{"formula": "TmPtCu3In", "sg": "R3m", "xc": "r2SCAN meta-GGA", "cell volume per atom [Å³/atom]": 15.8}